Calculated properties

ZrHfS3Te [P3m1, trigonal] (+0.5% biaxial strain in the (0001) plane) was studied in rVV10, where its atomic volume equals 25.4 Å^3/atom.

MgCN2 [P63/mmc] was studied in DFT-HSE06, where its calculated Eg (direct) equals 5.394 eV.

CaZnSi2N4 [I-4, tetragonal] was studied in r2SCAN+D4, where its atomic volume equals 11.1 Å^3/atom.

Within DFT (LDA), Sc2NiGa3 [P3m1] is found to have a calculated band gap of 0.00 eV.

Within DD-RSH-CAM, MgAs2 [I4122, tetragonal] is found to have a calculated Eg (direct) of 1.445 eV.

In2Ga4PAs5 [Pmm2, orthorhombic] (-1.2% uniaxial strain along [001]) was studied in TM, where its calculated band gap equals 0.55 eV.

Within PBEsol+DMFT, Mn2Sn [P4/nmm, tetragonal] (remark: doubtful: the result may owe much to the strain of another method's geometry) is found to have a largest local d moment surviving at long times in the paramagnet of 2.036 μB and a largest equal-time local magnetic moment of any d shell of 2.732 μB.

Within DFT-r2SCAN, CdZnSnSe4 [I-4, tetragonal] (-1% biaxial strain in the (001) plane) is found to have a strain along the (001) plane normal of 1.095 %.

Ga2Al2PAs3 [Cm] was studied in PET-OMat-S+D3(BJ) (machine-learned potential), where its heat of formation equals -0.38 eV atom⁻¹.

TiVWSi6 [Fmm2, orthorhombic] was studied in PET-MAD-S 1.6 (machine-learned potential), where its softest optical mode frequency at q = 0 (negative if unstable) equals 137.6 1/cm.

Within DFT-PBEsol, β-CuCNS [R3m, rhombohedral] is found to have a softest optical mode frequency at q = 0 (negative if unstable) of 129.3 1/cm, an orientation-averaged phonon thermal conductivity at 300 K of 4.521 W/m-K, a κL (⊥ c, 300 K) of 3.386 W/m-K, a c-axis lattice thermal conductivity at 300 K of 6.788 W/m-K and a κl,avg (300 K, no isotope scattering) of 4.538 W/m-K.

CaZnPb2As4 [I-4] was studied in DFT-HSE06 (remark: doubtful: it includes the strain energy of another functional's geometry), where its heat of formation equals -0.20 eV atom⁻¹.

Within r2SCAN+rVV10, YOBr [R-3m, rhombohedral] is found to have a calculated band gap of 4.05 eV.

antiperovskite Sr3SnO was studied in MACE-MPA-0+D3(BJ) (machine-learned potential), where its atomic volume equals 26.5 Å^3/atom.

Ni7Cu [Fm-3m] was studied in DFT (LDA), where its spin polarisation of the electronic states near the Fermi level equals -67.88 % and its largest on-site spin moment equals 0.566 μB.

Within DFT-r2SCAN, ordered AlAs0.6Sb0.4 [Imm2, orthorhombic] (+3% biaxial strain in the (001) plane) is found to have an a-axis lattice constant of 4.282 Å, a lattice parameter b of 21.47 Å, a cell length c of 5.682 Å, a density ρ of 3.836 g cm⁻³, a ⟨dNN⟩ of 2.522 Å and a shortest center-to-vertex distance in the Al coordination polyhedron of 2.489 Å.